First-principles data

When the (100) surface of Sr4Au2N (space group I4/mmm) (7.6 Å film) is calculated with HSE06 hybrid DFT, the work function is 2.49 eV.
When a niobium-for-tantalum substitution (next to 3 Mo and 11 Ta) in Ta6Mo (space group R-3m, #166) (1/24 substitution) is calculated with DFT (PBEsol), the density of states within about 0.4 eV of the Fermi level is 1.169 states/eV per atom.
When a (110)-oriented surface of ordered W0.5Mo0.5Pt2 (space group P4/mmm, #123) (3.9-Å-thick slab) is calculated with HSE06 hybrid DFT, the theoretical band gap is 0.00 eV.
We ran DFT-LDA on an antimony-for-selenium substitution (site 5 of 5) in Hf3TiSe5Te3 (space group P3m1, #156) (20% Sb doping) and found that its density of states within about 0.4 eV of the Fermi level is 0.344 states/eV per atom.
When Ti4Sb4TeSe3 (space group C2, #5) is calculated with r2SCAN meta-GGA, the volume is 21.8 Å³ per atom.
When a gold-for-zinc substitution in Sc4ZrZn (space group P4/mmm, #123) (1/4 substitution) is calculated with r2SCAN+SOC, the substitution energy is -0.91 eV.
When a neutral F vacancy in CaH2F4 (space group Fddd) (28-atom cell, from the pure elements) is calculated with r2SCAN+D4 (remark: doubtful: it includes the strain energy of another functional's geometry), the formation energy is 6.57 eV.
When a (100)-oriented surface of InGa2As2Sb (space group I-4m2, #119) (6.3-Å-thick slab) is calculated with DFT (PBEsol), the surface energy is 0.61 J/m².
When a (010)-oriented surface of ordered ZnSe0.2Te0.8 (space group Cm, #8) (4.2-Å-thick slab) is calculated with BEEF-vdW, the ionization energy is 5.66 eV.
We ran r2SCAN meta-GGA on neutral carbon at an interstitial site in Fe4NiGa2 (space group R-3m, #166) (28-site supercell) and found that its largest shift of a host atom is 0.377 Å.
We ran PET-MAD-S 1.6 (machine-learned potential) on a (110)-oriented surface of V3PN (space group Cmcm, #63) (11.7-Å-thick slab) and found that its surface energy is 2.34 J/m².
We ran DFT (PBEsol) on a neutral aluminum vacancy (next to 6 Al, 3 Co, 3 Ir and 2 Pt) in Ir2Co2PtAl5 (space group C2/m, #12) (30-site supercell) (remark: doubtful: it relaxed to a cell whose proportions differ from the given one's by over 8%) and found that its density of states within about 0.4 eV of the Fermi level is 0.400 states/eV per atom.
When the (001) surface of BaCa2Sn (space group Cmcm) (9.0 Å film) is calculated with HSE03+SOC, the work function is 2.44 eV.
We ran DFT-LDA on a sulfur-for-oxygen substitution (site 6 of 8) in beta-BiNbO4 (1/16 substitution) (remark: doubtful: it includes the strain energy of another functional's geometry) and found that its substitution energy is 3.79 eV.
We ran HISS on the (010) surface of HfZrGe2 (space group Pmc21) (10.7 Å film) (remark: doubtful: it includes the strain energy of another functional's geometry) and found that its surface energy is 2.36 J/m².
We ran r2SCAN meta-GGA on a silicon-for-aluminum substitution in Ag7Al (space group Fm-3m, #225) (1/4 substitution) and found that its lattice constant a is 8.159 Å, its mean distance from the doped site to its 12 nearest neighbours is 2.886 Å and its change in volume per atom is -0.144 %.
We ran r2SCAN meta-GGA on a neutral magnesium-on-calcium antisite defect in CaMgAu2 (space group P4/mmm, #123) (32-site supercell) and found that its density of states within about 0.4 eV of the Fermi level is 0.367 states/eV per atom.
When CsAlC2O6 (space group P-1, #2) is calculated with MACE-MPA-0 (machine-learned potential), the volume is 13.7 Å³ per atom.
We ran r2SCAN+rVV10 on V2WMo2 (space group R-3m, #166) and found that its volume is 14.6 Å³ per atom.
We ran DFT (PBEsol) on a (10-10)-oriented surface of SrThCl6 (space group R-3, #148) (5.9-Å-thick slab) and found that its electron affinity is 3.33 eV.
We ran r2SCAN+SOC on a neutral barium vacancy (next to 3 Ag) in Ba8AuAg3 (space group R-3m, #166) (24-site supercell) and found that its density of states within about 0.4 eV of the Fermi level is 1.084 states/eV per atom.
We ran r2SCAN meta-GGA on a germanium-for-tantalum substitution (next to 3 N and 3 O) in γ-TaNO (1/12 substitution) and found that its net spin moment of the cell is 1 μB and its largest spin moment on one atom is 0.545 μB.
When BaPtTeO6 (space group P312, #149) is calculated with HSE06 hybrid DFT, the lattice constant a is 5.235 Å, the lattice constant c is 5.821 Å, the density is 6.683 g/cm³, the mean distance to the nearest neighbour is 2.027 Å and the shortest distance between two atoms is 1.937 Å.
We ran v2-sregTM on Hf2Zr3Se7Te3 (space group Cm, #8) and found that its density of states within about 0.4 eV of the Fermi level is 0.188 states/eV per atom.
We ran r2SCAN+rVV10 on a platinum-for-iridium substitution in CaIrO3 (space group P6322, #182) (1/6 substitution) and found that its density of states within about 0.4 eV of the Fermi level is 0.318 states/eV per atom.
When a gallium-for-silicon substitution (next to 4 Pt, 3 Si and 3 Ti) in TiPtSi2 (space group Pmn21, #31) (1/16 substitution) is calculated with DFT (PBEsol), the substitution energy is -0.15 eV.
When a neutral cesium vacancy in CsCl2 (space group P-1, #2) (30-site supercell) is calculated with DFT (PBEsol), the theoretical widest gap near the Fermi level is 2.161 eV and the theoretical gap between filled and empty levels is 0.101 eV.
We ran MACE-MPA-0 (machine-learned potential) on Sc4FeGa3 (space group P4/mmm, #123) and found that its bulk modulus is 86 GPa.
We ran HSE06 hybrid DFT on a (110)-oriented surface of Ti2Fe (space group I4/mmm, #139) (8.3-Å-thick slab) (remark: doubtful: it includes the strain energy of another functional's geometry) and found that its surface energy is 2.30 J/m².
We ran DFT (PBEsol) on a sulfur-for-chlorine substitution (site 2 of 2) in Na2AgPbCl6 (space group R3, #146) (1/24 substitution) and found that its density of states within about 0.4 eV of the Fermi level is 0.285 states/eV per atom.
We ran PBE0 on an aluminum-for-indium substitution (site 6 of 6) in ZnIn6GeN8 (space group Pm, #6) (1/12 substitution) and found that its theoretical widest gap near the Fermi level is 1.733 eV and its theoretical gap between filled and empty levels is 1.733 eV.
When a neutral Sb vacancy in a sheet of SbTeCl (36-atom cell) is calculated with LAK, the net spin moment of the cell is 1 μB and the largest spin moment on one atom is 0.202 μB.